crystal  system  functional  computed smallest direct gap [eV]
In₃Ga₃S₂Se₄  ultrathin sheet  DFT (PBE)  2.025